Calculated properties

## C18H20N6O10 (C2)
r²SCAN+rVV10 results
formation energy from the elements: -0.28 eV/atom